First-principles data

The (100) surface of Mg9In14GeS32 (P1) was studied in r2SCAN meta-GGA (remark: may be polar), where its E_surf equals 0.58 J m-2.

Within r2SCAN meta-GGA, the (001) face of BiAlTeO6 (Pna21, orthorhombic) is found to have an E_surf of 1.01 J m-2.

Within r2SCAN meta-GGA, the (116) face of Ba6Zn2Ta3WO18 (I4/mmm, tetragonal) is found to have an E_surf of 1.01 J m-2.

The (132) face of Zn3SeS2 (Imm2, orthorhombic) was studied in r2SCAN meta-GGA, where its E_surf equals 0.50 J m-2.

Within r2SCAN meta-GGA, the (111) surface of Ga8SbAs7 (F-43m) (remark: may be polar) is found to have an E_surf of 0.96 J m-2.

The (131) face of Hf5NbC6 (C2/m, monoclinic) was studied in r2SCAN meta-GGA, where its E_surf equals 1.77 J m-2.

Within r2SCAN meta-GGA, the (11-20) face of Pt3Au3Zn2Al4 (P-3m1, trigonal) is found to have an E_surf of 0.97 J m-2.

The (110) face of Bi2MgS4 (Pnma, orthorhombic) was studied in r2SCAN meta-GGA, where its E_surf equals 0.32 J m-2.

The (0001) face of EuAl3 (P63/mmc, hexagonal) was studied in r2SCAN meta-GGA, where its E_surf equals 0.95 J m-2.

Within r2SCAN meta-GGA, the (101) face of TiNbN2 (C2/m, monoclinic) is found to have an E_surf of 1.46 J m-2.

The (110) face of AgInTe2 (I-42d, tetragonal) was studied in r2SCAN+rVV10, where its E_surf equals 0.39 J m-2.

Within r2SCAN+U, the (111) face of δ-Ga2O3 is found to have an E_surf of 0.96 J m-2.

The (10-14) face of LaY2B6 (R-3m, rhombohedral) was studied in r2SCAN meta-GGA, where its E_surf equals 1.57 J m-2.

The (100) face of double perovskite La2NiTiO6 was studied in r2SCAN meta-GGA, where its E_surf equals 1.31 J m-2.

The (0001) face of Sr4Ru3O12 (R-3, rhombohedral) was studied in r2SCAN meta-GGA, where its E_surf equals 0.61 J m-2.

Within r2SCAN+rVV10, the (22-1) face of Se4N4 (C2/c, monoclinic) is found to have an E_surf of 0.21 J m-2.